DFT results

| Compound | Symmetry | Method | Result | observed |
|---|---|---|---|---|
| Fe3O4 | Pm | r2SCAN+U | heat of formation -1.6 eV atom⁻¹ | Fe3O4 (cubic, Fd-3m): formation enthalpy -1117 kJ/mol, or -1.654 eV/atom (293 K) |
| AuCuFe2P2 | Pm | r2SCAN+rVV10 | site magnetic moment (max.) 2.12 μ_B; J_s 0.00 T; absolute DOS spin polarization at E_F 0.00 %; magnetic energy difference ΔE = E_other − E_FM (lowest-energy other order) -40 meV per magnetic atom | - |